Simulation summary

compound & symmetry & system & theory & remark & result \\
\hline
Hg3S2Se & Cc & (0 1 0) surface plane, 6.3 Å thick film & HSE & - & calculated smallest direct gap 1.617 eV \\
Cl4Cs2F2Ge & I4/mmm & (1 0 0) surface plane, 10.5 Å thick film & HSEsol+SOC & - & calculated smallest direct gap 4.573 eV \\
CdO3Zn2 & I-4m2 & - & r²SCAN & - & calculated smallest direct gap 0.556 eV \\
CsHO & Pnma & (1 0 0) surface plane, 4.4 Å thick film & HSE & - & calculated smallest direct gap 3.842 eV \\
Na4LiI5 & Immm & (010) surface, 12.7 Å film & HSE & - & calculated smallest direct gap 4.742 eV \\
KRhSe2 & R3m & (11-20) surface, 5.7 Å film & r²SCAN & doubtful: the gap is so narrow that the bands may be crossed or inverted & calculated smallest direct gap 0.157 eV \\
monoclinic ScOF & P21/c & (010) surface, 5.1 Å film & GGA-PBEsol & - & calculated smallest direct gap 2.662 eV \\
ClI4Rb5 & Immm & (1 0 0) surface plane, 10.0 Å thick film & GGA-PBEsol & - & calculated smallest direct gap 3.569 eV \\
Cu2GeS2Te & Imm2 & (1 0 0) surface plane, 7.8 Å thick film & r²SCAN & - & calculated smallest direct gap 0.533 eV \\
Sn2SrTe3 & P-3m1 & (11-20) surface plane, 6.8 Å thick film & HISS & - & calculated smallest direct gap 0.757 eV \\
Cs2I5Li3 & C2/m & - & r2SCAN+D3(BJ)-ATM & - & calculated smallest direct gap 4.543 eV \\
AgCl6Cs2Ir & Fm-3m & - & HSE & - & calculated smallest direct gap 2.149 eV \\
Ga3InSe3Te & Cm & - & HISS & - & calculated smallest direct gap 1.683 eV; orientationally averaged effective hole mass (harmonic average) 0.346 m_0 \\
Ca4AuAgN2 & Amm2 & (010) surface, 7.0 Å film & HSE & - & calculated smallest direct gap 0.217 eV \\
Ga3N2P & C2 & - & WC & - & calculated smallest direct gap 0.968 eV \\
Br6CdInTl & P312 & - & HSE & - & calculated smallest direct gap 3.491 eV \\
CdHg4SeTe4 & Imm2 & - & HISS & - & calculated smallest direct gap 0.424 eV \\
PbSr3Te4 & P4/mmm & (1 1 0) surface plane, 6.6 Å thick film & HSE & - & calculated smallest direct gap 2.395 eV \\
AlSbTeZn & R3m & (11-20) surface plane, 8.7 Å thick film & HSE12 & - & calculated smallest direct gap 2.571 eV \\
Bi2CaO4 & Fdd2 & (0 1 0) surface plane, 14.9 Å thick film & HISS+SOC & - & calculated smallest direct gap 2.753 eV \\
AlGa4P4Sb & Cm & - & r²SCAN & - & calculated smallest direct gap 1.135 eV \\
Al2GaP3 & P31m & (10-10) surface plane, 11.6 Å thick film & HSEsol & - & calculated smallest direct gap 2.438 eV \\
O2RbSb & C2/c & (0 0 1) surface plane, 4.7 Å thick film & HSE & - & calculated smallest direct gap 3.750 eV \\
KIn2ClBr2 & I4/mmm & (110) surface, 6.4 Å film & HSE & - & calculated smallest direct gap 3.379 eV \\